{"compound": "CaZnSiO4", "space_group": "Pnma", "method": "r²SCAN+U, scaled to measurement", "photoluminescence (PL) emission energy of divalent manganese from r2SCAN with a Hubbard U correction [eV]": 1.91}
{"compound": "Rb3Mg4Au3Sb2O12", "space_group": "C2/m", "method": "r²SCAN+U, scaled to measurement", "photoluminescence (PL) emission energy of divalent manganese from r2SCAN with a Hubbard U correction [eV]": 1.63}
{"compound": "MgZnSiO4", "space_group": "Pnma", "method": "r²SCAN+U, scaled to measurement", "photoluminescence (PL) emission energy of divalent manganese from r2SCAN with a Hubbard U correction [eV]": 1.92}
{"compound": "LaMgSiO4F", "space_group": "C2/c", "method": "r²SCAN+U, scaled to measurement", "photoluminescence (PL) emission energy of divalent manganese from r2SCAN with a Hubbard U correction [eV]": 1.73}
{"compound": "Mg2CdS3", "space_group": "P-3m1", "system": "ion: Mn2+", "method": "r²SCAN+U, scaled to measurement", "photoluminescence (PL) emission energy of divalent manganese from r2SCAN with a Hubbard U correction [eV]": 1.88}
{"compound": "SrYMgTaO6", "space_group": "P-1", "method": "r²SCAN+U, scaled to measurement", "photoluminescence (PL) emission energy of divalent manganese from r2SCAN with a Hubbard U correction [eV]": 1.62}
{"compound": "Zn2GaO2(BO3)", "space_group": "Pbam", "system": "ion: Mn2+", "method": "r²SCAN+U, scaled to measurement", "photoluminescence (PL) emission energy of divalent manganese from r2SCAN with a Hubbard U correction [eV]": 1.66}
{"compound": "Mg(BF4)2", "space_group": "C2/m", "method": "r²SCAN+U, scaled to measurement", "photoluminescence (PL) emission energy of divalent manganese from r2SCAN with a Hubbard U correction [eV]": 2.24}
{"compound": "Cs3MgCl5", "space_group": "I4/mcm", "method": "r²SCAN+U, scaled to measurement", "photoluminescence (PL) emission energy of divalent manganese from r2SCAN with a Hubbard U correction [eV]": 2.33}
{"compound": "Sr2La2Mg2TaSbO12", "space_group": "R3", "method": "r²SCAN+U, scaled to measurement", "photoluminescence (PL) emission energy of divalent manganese from r2SCAN with a Hubbard U correction [eV]": 1.69}
{"compound": "Sr2Ca2Be3(SO4)F12", "space_group": "P-4m2", "method": "r²SCAN+U, scaled to measurement", "photoluminescence (PL) emission energy of divalent manganese from r2SCAN with a Hubbard U correction [eV]": 2.73}
{"compound": "MgHfF6", "space_group": "R-3", "method": "r²SCAN+U, scaled to measurement", "photoluminescence (PL) emission energy of divalent manganese from r2SCAN with a Hubbard U correction [eV]": 2.13}
{"compound": "CaCd(SO4)2", "space_group": "I-4m2", "method": "r²SCAN+U, scaled to measurement", "photoluminescence (PL) emission energy of divalent manganese from r2SCAN with a Hubbard U correction [eV]": 2.63}
{"compound": "Ag2ZnCl4", "space_group": "Fd-3m", "method": "r²SCAN+U, scaled to measurement", "photoluminescence (PL) emission energy of divalent manganese from r2SCAN with a Hubbard U correction [eV]": 2.44}
{"compound": "Cd2TiO4", "space_group": "Fd-3m", "method": "r²SCAN+U, scaled to measurement", "photoluminescence (PL) emission energy of divalent manganese from r2SCAN with a Hubbard U correction [eV]": 1.78}
{"compound": "ilmenite-type magnesium metastannate", "method": "r²SCAN+U, scaled to measurement", "photoluminescence (PL) emission energy of divalent manganese from r2SCAN with a Hubbard U correction [eV]": 1.93}